Relaxed structures from a DFT study of a Si vacancy near the interface of SiO2 on relaxed Si0.25Ge0.75(001)

They can include metastable forms and reference structures, such as a clean host or a free molecule. Learned potentials proposed many of the starting structures, and made any amorphous part.

A periodic cell (Ge70H4O72Si65, charge +4), relaxed in r2SCAN:
211
Lattice="11.2212 0 0 0 11.2212 0 0.0683 0.5976 30.4881" pbc="T T T"
O 10.589 5.587 0.109
O 11.123 0.33 0.403
Ge 1.664 7.43 0.411
Ge 6.661 1.153 0.468
O 5.369 9.29 0.462
O 3.572 11.112 0.456
Si 4.788 4.805 0.667
Si 6.696 6.36 0.681
Si 0.967 1.503 0.787
Si 9.652 4.49 0.83
Si 10.069 10.367 0.798
Si 5.89 8.362 1.697
Si 2.765 0.37 1.815
Ge 2.892 5.817 1.827
Ge 5.663 2.929 1.915
Ge 0.102 8.627 1.94
Ge 8.319 0.194 2.029
Ge 11.04 3.053 2.127
Ge 8.321 5.739 2.311
Ge 4.283 7.256 3.245
Ge 4.162 1.616 3.316
Ge 1.466 4.417 3.303
Ge 7.056 9.8 3.307
Ge 1.557 10.026 3.287
Ge 9.859 7.267 3.389
Ge 9.693 1.597 3.49
Ge 7.014 4.184 3.55
Ge 0.03 0.139 4.747
Si 2.91 8.618 4.726
Ge 5.577 11.298 4.676
Si 2.816 3.011 4.772
Ge 0.032 5.79 4.779
Ge 5.562 5.764 4.772
Si 8.468 8.603 4.847
Si 8.417 2.942 4.992
Ge 1.409 1.596 6.147
Ge 1.481 7.227 6.107
Si 4.223 9.964 6.137
Ge 6.984 1.464 6.158
Si 4.191 4.366 6.154
Si 9.864 4.379 6.176
Ge 7.056 7.139 6.153
Si 9.86 9.987 6.168
Ge 2.838 0.151 7.544
Ge 5.602 2.943 7.548
Ge 5.629 8.584 7.544
Ge 11.203 2.993 7.612
Ge 8.472 5.726 7.606
Ge 2.833 5.775 7.561
Ge 0.033 8.598 7.563
Ge 8.446 11.365 7.599
Ge 4.2 1.575 8.989
Ge 7.141 4.196 9.005
Ge 1.456 4.352 8.989
Ge 4.247 7.17 8.972
Ge 9.833 7.198 8.992
Ge 7.059 9.938 8.982
Ge 1.429 9.999 8.996
Ge 9.672 1.703 9.064
Ge 11.185 0.222 10.432
Si 2.855 2.994 10.409
Ge 5.678 5.687 10.389
Ge 0.034 5.77 10.394
Si 2.865 8.586 10.4
Si 8.442 8.587 10.404
Ge 5.63 11.363 10.384
Si 9.825 9.955 11.744
Ge 1.48 1.605 11.795
Si 4.219 4.371 11.772
Ge 1.491 7.173 11.79
Ge 7.038 7.182 11.761
Si 4.245 9.946 11.763
Ge 6.992 1.506 11.894
Si 10.027 4.511 11.994
Ge 11.204 8.549 13.105
Ge 5.685 3.111 13.185
Ge 2.851 5.72 13.225
Ge 8.39 5.735 13.181
Ge 5.595 8.564 13.192
Ge 2.921 11.377 13.153
Ge 8.55 11.377 13.206
Ge 0.079 2.976 13.278
Ge 1.415 9.96 14.439
Ge 4.384 1.556 14.578
Ge 9.899 7.078 14.576
Ge 7.087 9.914 14.574
Ge 9.862 1.613 14.692
Ge 7.024 4.465 14.749
Ge 4.161 7.187 14.659
Ge 1.505 4.369 14.783
Si 8.531 8.525 15.919
Si 2.689 8.598 15.929
Si 2.943 2.86 16.048
Si 8.461 3.036 16.041
Ge 0.11 11.342 15.975
Ge 5.795 11.354 16.018
Ge 0.041 5.798 16.188
Ge 5.579 5.928 16.175
Ge 3.806 10.361 17.045
Si 2.081 0.847 17.136
Si 10.326 9.506 17.124
Si 0.863 7.844 17.276
Si 7.239 1.55 17.363
Si 4.288 4.306 17.415
Si 7.079 7.399 17.447
Ge 9.934 4.198 17.568
H 10.964 3.139 17.983
O 8.459 0.888 18.253
O 7.782 6.262 18.35
O 3.287 5.091 18.478
O 6.521 8.563 18.452
H 4.045 10.011 18.506
Si 5.573 2.665 18.584
O 9.873 9.914 18.641
O 1.894 0.793 18.776
O 1.06 7.729 18.906
O 4.378 1.626 18.998
Si 8.899 5.541 19.276
Si 9.017 11.08 19.388
O 0.893 5.253 19.635
Si 2.93 1.602 19.742
O 9.966 6.668 19.749
O 2.258 3.053 19.785
Si 2.374 4.637 19.758
O 6.314 3.195 19.907
Si 0.346 6.741 19.989
Si 6.658 9.17 19.969
O 7.692 10.406 20.026
O 9.994 0.615 20.44
O 5.2 9.683 20.472
O 8.169 4.888 20.56
Si 6.725 4.291 21.019
O 5.574 5.423 21.012
O 7.164 8.015 20.996
O 3.173 1.026 21.203
O 2.989 5.109 21.154
O 3.959 7.505 21.249
O 0.688 7.195 21.482
Si 4.223 5.977 21.702
Si 4.409 8.985 21.724
Si 10.553 11.464 21.936
O 10.02 9.955 22.138
O 3.12 9.832 22.172
O 0.94 11.442 22.179
O 6.833 3.509 22.405
Si 2.545 11.339 22.382
Si 6.936 7.988 22.613
O 5.531 8.776 22.901
O 9.887 1.248 22.999
O 6.89 6.466 23.146
Si 0.516 6.937 23.072
O 4.229 5.825 23.308
O 11.027 5.516 23.355
O 8.143 8.668 23.393
Si 9.657 9.159 23.489
O 10.767 8.034 23.723
O 3.088 0.63 23.814
O 1.946 7.016 23.797
Si 6.56 3.055 23.931
O 5.165 2.261 24.079
O 7.699 1.993 24.35
Si 9.312 1.972 24.322
O 9.808 3.485 24.282
Si 3.212 6.301 24.481
Si 10.13 5.008 24.599
Si 7.185 5.93 24.655
O 6.588 4.426 24.816
O 8.788 5.878 24.83
O 9.672 10.118 24.754
Si 4.064 1.382 24.866
O 2.782 5.001 25.325
O 3.935 7.37 25.448
O 9.832 1.27 25.691
O 3.147 2.412 25.705
O 6.537 6.993 25.71
O 4.748 11.579 25.941
O 10.981 5.107 25.972
Si 10.225 10.954 25.975
O 0.616 10.806 26.122
Si 3.199 3.865 26.378
Si 5.197 7.589 26.43
O 5.22 9.151 26.877
O 4.644 4.173 27.04
Si 4.5 10.573 27.19
O 9.568 10.338 27.334
O 2.899 10.423 27.399
Si 10.73 5.067 27.547
Si 1.422 11.029 27.507
O 2.183 3.863 27.621
O 5.019 6.706 27.789
O 1.336 1.374 27.874
O 9.229 5.586 27.916
O 10.936 3.567 28.168
Si 5.226 5.148 28.171
O 0.563 6.104 28.242
O 6.785 4.731 28.336
Si 1.177 2.883 28.377
O 5.033 11.162 28.643
Si 10.277 9.771 28.658
O 0.62 10.226 28.681
O 10.296 8.17 28.868
Si 8.065 5.423 29.007
Si 0.147 7.093 29.443
O 4.507 4.944 29.625
O 7.545 6.824 29.709
H 7.44 2.348 29.752
O 9.474 10.4 29.924
O 1.549 2.884 29.963
O 8.669 4.483 30.222
Si 5.083 11.32 30.255
H 2.758 9.062 30.445

A periodic cell (Ge70H4O72Si65, net moment 2 μB), relaxed in r2SCAN:
211
Lattice="11.2212 0 0 0 11.2212 0 0.0683 0.5976 30.4881" pbc="T T T"
O 10.573 5.566 0.113
O 11.127 0.324 0.349
O 3.566 11.124 0.442
Ge 6.664 1.174 0.511
Ge 1.668 7.428 0.489
O 5.364 9.298 0.463
Si 4.793 4.819 0.711
Si 6.679 6.38 0.724
Si 0.962 1.492 0.809
Si 10.075 10.378 0.822
Si 9.632 4.496 0.895
Si 5.878 8.369 1.717
Si 2.751 0.379 1.817
Ge 5.657 2.938 1.938
Ge 2.904 5.814 1.87
Ge 8.337 0.186 2.037
Ge 0.091 8.65 1.962
Ge 11.044 3.037 2.113
Ge 8.305 5.752 2.328
Ge 4.154 1.604 3.335
Ge 1.45 4.412 3.331
Ge 4.291 7.264 3.287
Ge 7.039 9.815 3.325
Ge 1.572 10.03 3.318
Ge 9.856 7.28 3.424
Ge 9.7 1.599 3.522
Ge 7.006 4.193 3.594
Ge 5.571 11.299 4.681
Ge 0.025 0.138 4.758
Si 2.806 3.007 4.77
Ge 5.559 5.745 4.798
Ge 0.028 5.792 4.776
Si 2.905 8.622 4.751
Si 8.468 8.614 4.841
Si 8.427 2.939 5
Ge 1.466 7.225 6.131
Ge 6.975 1.471 6.178
Ge 1.407 1.593 6.161
Si 4.165 4.366 6.175
Si 9.862 4.39 6.196
Ge 7.05 7.158 6.159
Si 4.22 9.972 6.158
Si 9.85 9.989 6.188
Ge 2.84 0.162 7.556
Ge 8.449 0.152 7.609
Ge 5.59 2.953 7.555
Ge 11.191 2.982 7.615
Ge 8.451 5.73 7.603
Ge 2.81 5.764 7.575
Ge 5.631 8.595 7.551
Ge 11.234 8.591 7.576
Ge 4.213 1.571 9.018
Ge 7.159 4.173 9.009
Ge 1.424 4.354 9.013
Ge 4.237 7.174 8.967
Ge 9.825 7.178 9.015
Ge 1.421 10 8.994
Ge 7.044 9.958 9.007
Ge 9.642 1.728 9.083
Ge 11.169 0.232 10.425
Si 2.847 2.993 10.395
Ge 5.678 5.682 10.375
Ge 11.205 5.723 10.423
Si 2.86 8.593 10.412
Si 8.436 8.589 10.391
Ge 5.677 11.412 10.427
Ge 7.224 1.711 11.651
Si 4.261 9.973 11.744
Si 9.805 9.965 11.742
Ge 1.464 1.616 11.799
Si 9.834 4.297 11.789
Si 4.226 4.357 11.764
Ge 1.458 7.152 11.753
Ge 7.044 7.167 11.761
Ge 5.71 3.046 13.115
Ge 8.439 5.708 13.135
Ge 11.194 8.546 13.082
Ge 2.92 11.383 13.14
Ge 8.484 11.4 13.149
Ge 0.04 3.016 13.231
Ge 2.841 5.716 13.199
Ge 5.6 8.57 13.176
Ge 1.405 9.959 14.412
Ge 4.378 1.601 14.548
Ge 9.854 7.086 14.546
Ge 9.854 1.598 14.627
Ge 4.155 7.188 14.627
Ge 7.101 9.93 14.554
Ge 1.477 4.346 14.738
Ge 7.008 4.457 14.672
Si 8.526 8.536 15.916
Si 2.678 8.596 15.909
Ge 0.1 11.349 15.946
Si 2.925 2.87 16.032
Si 8.443 3.022 15.978
Ge 5.777 11.364 15.984
Ge 0.037 5.818 16.134
Ge 5.583 5.922 16.133
Ge 3.79 10.37 17.017
Si 2.065 0.861 17.112
Si 10.326 9.514 17.104
Si 7.231 1.552 17.329
Si 0.85 7.839 17.253
Si 4.291 4.302 17.381
Si 7.075 7.397 17.418
Ge 9.913 4.209 17.485
H 10.932 3.167 17.97
O 8.437 0.902 18.274
O 7.754 6.285 18.384
Si 5.573 2.671 18.541
O 3.315 5.083 18.495
O 6.504 8.556 18.451
H 3.994 10.018 18.486
O 9.903 9.937 18.645
O 1.886 0.804 18.773
O 1.047 7.716 18.903
O 4.388 1.616 18.982
Si 8.897 5.513 19.225
Si 9.021 11.085 19.37
O 0.907 5.229 19.649
Si 2.946 1.592 19.714
O 2.286 3.046 19.836
Si 2.396 4.629 19.753
O 9.962 6.625 19.765
O 6.261 3.176 19.92
Si 6.665 9.164 19.947
Si 0.342 6.716 19.966
O 7.718 10.384 20.038
O 9.982 0.622 20.457
O 8.172 4.849 20.525
O 5.22 9.695 20.488
Si 6.728 4.276 20.989
O 5.593 5.429 21.03
O 7.156 8.009 20.994
O 3.196 1.005 21.183
O 2.997 5.119 21.16
O 3.975 7.512 21.261
O 0.682 7.165 21.476
Si 4.235 5.978 21.699
Si 4.426 8.993 21.725
Si 10.567 11.472 21.933
O 3.133 9.831 22.19
O 10.057 9.957 22.153
O 0.956 11.457 22.181
O 6.856 3.515 22.396
Si 2.565 11.347 22.37
Si 6.942 7.991 22.603
O 5.542 8.78 22.912
O 9.912 1.247 23.02
Si 0.518 6.911 23.059
O 6.904 6.476 23.153
O 4.236 5.831 23.31
O 11.034 5.492 23.375
O 8.153 8.679 23.375
Si 9.672 9.15 23.486
O 10.763 8.005 23.714
O 3.105 0.644 23.807
O 1.944 7.003 23.797
Si 6.575 3.062 23.915
O 5.193 2.246 24.063
O 7.723 2.013 24.348
Si 9.335 1.963 24.347
O 9.861 3.467 24.356
Si 3.221 6.305 24.483
Si 10.148 5.006 24.639
Si 7.184 5.932 24.66
O 6.58 4.429 24.807
O 8.786 5.856 24.832
O 9.682 10.087 24.765
Si 4.085 1.386 24.867
O 2.803 5.011 25.339
O 3.941 7.389 25.437
O 9.817 1.229 25.71
O 3.182 2.434 25.693
O 6.537 7 25.706
O 4.767 11.587 25.944
O 10.987 5.16 26.005
Si 10.232 10.917 25.994
O 0.625 10.789 26.112
Si 3.219 3.876 26.4
Si 5.197 7.597 26.436
O 5.226 9.163 26.868
O 4.66 4.186 27.061
Si 4.515 10.59 27.213
O 9.585 10.296 27.345
O 2.908 10.44 27.374
Si 1.427 11.035 27.504
O 2.189 3.855 27.621
Si 10.736 5.09 27.591
O 1.33 1.387 27.819
O 5.01 6.711 27.781
O 9.231 5.596 27.941
O 10.943 3.568 28.151
Si 5.24 5.16 28.206
O 6.804 4.761 28.327
O 0.585 6.104 28.28
Si 1.179 2.879 28.392
Si 10.297 9.757 28.693
O 0.637 10.233 28.671
O 5.042 11.172 28.653
O 10.336 8.16 28.877
Si 8.072 5.439 29.055
Si 0.177 7.087 29.508
O 4.52 4.962 29.642
O 7.532 6.837 29.728
H 7.419 2.327 29.757
O 9.486 10.399 29.929
O 1.561 2.855 29.955
O 8.668 4.484 30.243
Si 5.093 11.342 30.29
H 2.741 9.048 30.449

A periodic cell (Ge70H4O72Si65, charge -2), relaxed in r2SCAN:
211
Lattice="11.2212 0 0 0 11.2212 0 0.0683 0.5976 30.4881" pbc="T T T"
O 10.578 5.538 0.076
O 11.151 0.318 0.331
O 5.377 9.286 0.445
O 3.58 11.125 0.424
Ge 6.691 1.17 0.509
Ge 1.685 7.418 0.499
Si 4.811 4.811 0.719
Si 6.694 6.376 0.729
Si 0.982 1.481 0.824
Si 10.098 10.377 0.832
Si 9.645 4.48 0.895
Si 5.893 8.368 1.718
Si 2.776 0.367 1.823
Ge 5.671 2.927 1.938
Ge 2.92 5.802 1.879
Ge 8.36 0.185 2.045
Ge 0.106 8.643 1.968
Ge 11.06 3.029 2.118
Ge 8.324 5.745 2.323
Ge 4.18 1.591 3.342
Ge 1.466 4.404 3.344
Ge 4.313 7.259 3.288
Ge 7.05 9.813 3.325
Ge 1.593 10.027 3.319
Ge 9.873 7.265 3.434
Ge 9.725 1.59 3.542
Ge 7.026 4.18 3.593
Ge 5.621 0.097 4.712
Ge 0.055 0.125 4.779
Si 2.818 2.984 4.769
Ge 5.581 5.735 4.8
Ge 0.026 5.763 4.797
Si 2.922 8.619 4.752
Si 8.495 8.623 4.832
Si 8.444 2.939 5.014
Ge 1.483 7.212 6.126
Ge 7.074 7.167 6.144
Ge 7.092 1.414 6.247
Ge 1.371 1.66 6.181
Si 4.181 4.349 6.17
Si 9.931 4.306 6.244
Si 4.24 9.973 6.155
Si 9.806 10.029 6.202
Ge 2.827 0.182 7.519
Ge 5.621 2.92 7.525
Ge 8.499 5.737 7.548
Ge 11.228 8.608 7.534
Ge 2.799 5.731 7.58
Ge 5.669 8.619 7.555
Ge 8.778 0.392 7.793
Ge 10.956 2.685 7.785
Ge 7.156 4.23 8.938
Ge 1.35 4.25 8.892
Ge 4.224 7.194 8.926
Ge 7.163 10.035 8.884
Ge 4.212 1.571 9.002
Ge 9.838 7.188 8.998
Ge 1.351 10.074 8.969
Ge 11.003 0.373 10.32
Ge 8.738 2.73 10.31
Ge 5.651 5.711 10.345
Si 8.425 8.611 10.35
Si 2.817 3.001 10.354
Ge 0.023 5.703 10.357
Si 2.825 8.619 10.367
Ge 5.679 11.35 10.352
Ge 1.426 1.604 11.742
Si 4.213 4.348 11.722
Ge 1.447 7.15 11.71
Ge 7.046 7.176 11.722
Si 4.25 9.968 11.71
Si 9.798 9.988 11.699
Ge 7.106 1.574 11.758
Si 9.86 4.317 11.765
Ge 11.187 8.553 13.041
Ge 5.662 3.042 13.125
Ge 8.432 5.719 13.111
Ge 2.901 11.383 13.103
Ge 0.055 3.021 13.215
Ge 2.836 5.715 13.169
Ge 5.59 8.562 13.152
Ge 8.464 11.335 13.183
Ge 1.397 9.954 14.386
Ge 4.34 1.598 14.549
Ge 9.846 7.092 14.523
Ge 9.848 1.595 14.6
Ge 7.005 4.451 14.648
Ge 4.145 7.183 14.605
Ge 7.082 9.892 14.577
Ge 1.473 4.342 14.72
Si 8.517 8.51 15.928
Si 2.666 8.59 15.894
Ge 0.088 11.344 15.929
Si 2.898 2.866 16.037
Si 8.431 3.007 15.96
Ge 5.759 11.353 15.983
Ge 11.255 5.82 16.113
Ge 5.572 5.916 16.118
Ge 3.768 10.364 17.018
Si 2.043 0.855 17.113
Si 10.321 9.508 17.093
Si 0.841 7.831 17.241
Si 7.224 1.54 17.319
Si 4.281 4.293 17.367
Si 7.066 7.376 17.42
Ge 9.902 4.208 17.458
H 10.911 3.17 17.978
O 8.429 0.91 18.293
O 7.723 6.272 18.419
Si 5.567 2.666 18.52
O 3.321 5.068 18.512
O 6.498 8.545 18.46
H 3.954 10.005 18.491
O 9.911 9.939 18.645
O 1.869 0.806 18.786
O 1.038 7.706 18.902
O 4.383 1.613 18.983
Si 8.892 5.493 19.212
Si 9.026 11.082 19.363
Si 2.943 1.584 19.711
O 0.908 5.216 19.664
Si 2.399 4.619 19.762
O 9.955 6.604 19.77
O 2.29 3.038 19.879
O 6.244 3.17 19.913
Si 6.673 9.159 19.945
Si 0.335 6.704 19.957
O 7.731 10.372 20.047
O 9.986 0.613 20.462
O 8.181 4.824 20.526
O 5.234 9.697 20.504
Si 6.73 4.262 20.975
O 5.602 5.424 21.038
O 7.162 8.005 20.999
O 3.204 0.984 21.179
O 2.998 5.123 21.17
O 3.988 7.509 21.267
O 0.674 7.156 21.473
Si 4.243 5.973 21.699
Si 4.44 8.989 21.733
Si 10.574 11.461 21.931
O 3.146 9.821 22.208
O 10.067 9.947 22.159
O 0.963 11.445 22.187
O 6.857 3.5 22.386
Si 2.574 11.338 22.37
Si 6.952 7.983 22.605
O 5.553 8.772 22.924
O 9.923 1.238 23.021
Si 0.52 6.898 23.053
O 6.918 6.467 23.152
O 4.247 5.828 23.313
O 11.035 5.481 23.377
O 8.162 8.671 23.38
Si 9.682 9.141 23.491
O 10.771 7.994 23.719
O 3.11 0.644 23.807
O 1.948 6.988 23.789
Si 6.581 3.052 23.904
O 5.198 2.24 24.056
O 7.725 1.997 24.337
Si 9.338 1.952 24.344
O 9.852 3.46 24.349
Si 3.226 6.296 24.482
Si 10.152 4.997 24.644
Si 7.191 5.923 24.659
O 6.593 4.417 24.799
O 8.793 5.852 24.837
O 9.692 10.079 24.769
Si 4.094 1.381 24.869
O 2.808 4.999 25.333
O 3.94 7.382 25.436
O 9.818 1.222 25.707
O 3.197 2.431 25.695
O 6.535 6.993 25.696
O 4.786 11.582 25.936
O 10.996 5.14 26.003
Si 10.244 10.911 25.999
O 0.637 10.794 26.102
Si 3.231 3.873 26.406
Si 5.199 7.591 26.436
O 5.232 9.16 26.852
O 4.674 4.193 27.05
Si 4.53 10.59 27.215
O 9.602 10.29 27.346
O 2.92 10.444 27.35
Si 1.44 11.039 27.498
O 2.203 3.851 27.623
Si 10.748 5.088 27.598
O 1.341 1.391 27.802
O 5.015 6.708 27.776
O 9.24 5.588 27.928
O 10.96 3.565 28.151
Si 5.257 5.157 28.211
O 6.822 4.764 28.303
O 0.601 6.109 28.259
Si 1.194 2.875 28.405
O 5.057 11.168 28.644
Si 10.317 9.752 28.702
O 0.655 10.231 28.657
O 10.36 8.154 28.863
Si 8.086 5.434 29.057
Si 0.202 7.082 29.51
O 4.537 4.954 29.637
H 7.425 2.299 29.729
O 7.54 6.831 29.715
O 9.507 10.4 29.926
O 1.585 2.842 29.956
O 8.68 4.471 30.23
Si 5.115 11.34 30.297
H 2.747 9.028 30.414

A periodic cell (Ge70H4O72Si65, charge -1, net moment 1 μB), relaxed in r2SCAN:
211
Lattice="11.2212 0 0 0 11.2212 0 0.0683 0.5976 30.4881" pbc="T T T"
O 10.579 5.561 0.099
O 11.139 0.333 0.337
O 3.575 11.132 0.433
Ge 6.681 1.185 0.506
Ge 1.679 7.431 0.488
O 5.375 9.303 0.454
Si 4.806 4.826 0.714
Si 6.689 6.388 0.725
Si 0.974 1.496 0.814
Si 10.089 10.387 0.824
Si 9.639 4.496 0.896
Si 5.888 8.378 1.716
Si 2.765 0.382 1.818
Ge 5.672 2.946 1.937
Ge 2.918 5.821 1.871
Ge 8.351 0.195 2.036
Ge 0.105 8.66 1.96
Ge 11.056 3.043 2.114
Ge 8.316 5.759 2.325
Ge 4.171 1.609 3.328
Ge 1.464 4.419 3.329
Ge 4.303 7.275 3.288
Ge 7.049 9.825 3.32
Ge 1.589 10.034 3.32
Ge 9.868 7.287 3.419
Ge 9.715 1.603 3.529
Ge 7.016 4.204 3.599
Ge 5.583 11.306 4.682
Ge 0.047 0.141 4.764
Si 2.829 3.015 4.761
Ge 0.045 5.805 4.769
Ge 5.57 5.762 4.806
Si 2.919 8.63 4.759
Si 8.481 8.625 4.832
Si 8.44 2.947 5.002
Ge 1.478 7.232 6.14
Ge 6.983 1.476 6.178
Ge 1.445 1.6 6.152
Si 4.172 4.375 6.18
Si 9.882 4.406 6.184
Ge 7.064 7.184 6.159
Si 4.234 9.98 6.169
Si 9.865 9.987 6.187
Ge 2.865 0.174 7.575
Ge 8.468 0.155 7.598
Ge 5.604 2.967 7.556
Ge 11.226 2.987 7.58
Ge 8.459 5.748 7.582
Ge 2.814 5.768 7.592
Ge 0.02 8.59 7.592
Ge 5.648 8.615 7.57
Ge 4.248 1.582 9.043
Ge 9.638 1.79 9.024
Ge 7.234 4.146 8.986
Ge 1.412 4.359 9.027
Ge 4.256 7.175 8.98
Ge 9.828 7.166 9.03
Ge 1.423 10.017 9.005
Ge 7.057 9.994 9.032
Ge 11.138 0.263 10.416
Si 2.851 2.999 10.4
Ge 5.709 5.655 10.371
Si 2.868 8.6 10.424
Si 8.44 8.594 10.396
Ge 5.774 0.288 10.488
Ge 11.131 5.651 10.464
Ge 7.422 1.924 11.649
Ge 1.428 7.13 11.738
Si 4.295 10.013 11.728
Ge 1.454 1.623 11.799
Si 9.675 4.151 11.774
Si 4.241 4.346 11.777
Ge 7.044 7.166 11.766
Si 9.783 9.992 11.755
Ge 5.714 3.015 13.131
Ge 8.418 5.688 13.146
Ge 11.185 8.553 13.072
Ge 2.919 11.386 13.138
Ge 11.222 3.002 13.23
Ge 2.834 5.714 13.191
Ge 5.595 8.58 13.176
Ge 8.432 11.417 13.156
Ge 1.402 9.959 14.406
Ge 9.842 7.08 14.532
Ge 4.36 1.615 14.562
Ge 9.843 1.568 14.64
Ge 4.144 7.193 14.619
Ge 7.103 9.924 14.568
Ge 1.456 4.335 14.721
Ge 6.971 4.458 14.69
Si 8.514 8.515 15.922
Si 2.668 8.594 15.908
Si 2.892 2.863 16.043
Si 8.429 3.017 15.975
Ge 0.095 11.337 15.957
Ge 5.76 11.357 15.989
Ge 11.25 5.815 16.122
Ge 5.559 5.93 16.147
Ge 3.777 10.365 17.029
Si 2.05 0.853 17.129
Si 10.318 9.497 17.104
Si 0.843 7.827 17.249
Si 7.219 1.547 17.327
Si 4.265 4.3 17.379
Si 7.062 7.391 17.427
Ge 9.899 4.21 17.475
H 10.918 3.177 17.982
O 8.422 0.901 18.287
O 7.728 6.284 18.414
Si 5.56 2.672 18.53
O 3.301 5.067 18.521
O 6.503 8.562 18.462
H 3.965 9.999 18.499
O 9.893 9.927 18.649
O 1.873 0.799 18.797
O 1.044 7.697 18.904
O 4.378 1.619 18.989
Si 8.889 5.507 19.221
Si 9.017 11.08 19.368
Si 2.941 1.585 19.725
O 0.895 5.214 19.681
Si 2.385 4.617 19.777
O 9.952 6.618 19.775
O 2.278 3.035 19.885
O 6.241 3.179 19.918
Si 0.332 6.707 19.968
Si 6.666 9.167 19.954
O 7.722 10.383 20.06
O 9.984 0.614 20.457
O 8.173 4.837 20.529
O 5.224 9.699 20.508
Si 6.723 4.272 20.981
O 5.594 5.431 21.04
O 7.155 8.009 21.003
O 3.208 0.988 21.191
O 2.99 5.121 21.181
O 3.975 7.512 21.268
O 0.673 7.169 21.478
Si 4.234 5.978 21.703
Si 4.429 8.991 21.737
Si 10.57 11.466 21.93
O 3.136 9.823 22.213
O 10.062 9.952 22.159
O 0.959 11.452 22.186
O 6.853 3.511 22.392
Si 2.568 11.34 22.377
Si 6.945 7.988 22.609
O 5.542 8.772 22.926
O 9.917 1.243 23.02
Si 0.515 6.909 23.058
O 6.914 6.472 23.157
O 4.243 5.838 23.318
O 11.033 5.489 23.378
O 8.152 8.681 23.384
Si 9.674 9.147 23.491
O 10.76 7.999 23.724
O 3.101 0.644 23.816
O 1.942 7 23.798
Si 6.576 3.059 23.908
O 5.194 2.245 24.061
O 7.722 2.006 24.342
Si 9.335 1.96 24.342
O 9.855 3.466 24.353
Si 3.221 6.308 24.485
Si 10.149 5.004 24.642
Si 7.186 5.928 24.662
O 6.585 4.423 24.806
O 8.788 5.854 24.842
O 9.688 10.086 24.77
Si 4.087 1.387 24.869
O 2.806 5.012 25.34
O 3.936 7.393 25.442
O 9.816 1.23 25.708
O 3.19 2.438 25.697
O 6.533 6.996 25.706
O 4.775 11.589 25.943
O 10.992 5.151 26.005
Si 10.238 10.92 25.997
O 0.631 10.798 26.111
Si 3.226 3.88 26.404
Si 5.196 7.599 26.437
O 5.23 9.166 26.864
O 4.668 4.194 27.058
Si 4.523 10.595 27.215
O 9.594 10.3 27.347
O 2.915 10.446 27.369
Si 1.434 11.042 27.503
O 2.197 3.86 27.623
Si 10.743 5.093 27.594
O 1.338 1.394 27.816
O 5.01 6.716 27.783
O 9.238 5.598 27.937
O 10.952 3.572 28.155
Si 5.248 5.166 28.209
O 6.813 4.771 28.319
O 0.592 6.112 28.271
Si 1.189 2.884 28.399
O 5.052 11.178 28.649
Si 10.307 9.761 28.697
O 0.646 10.238 28.667
O 10.347 8.163 28.872
Si 8.08 5.445 29.056
Si 0.189 7.091 29.507
O 4.529 4.964 29.642
H 7.425 2.324 29.738
O 7.541 6.844 29.722
O 9.497 10.405 29.929
O 1.576 2.858 29.957
O 8.674 4.487 30.239
Si 5.106 11.35 30.291
H 2.746 9.047 30.428
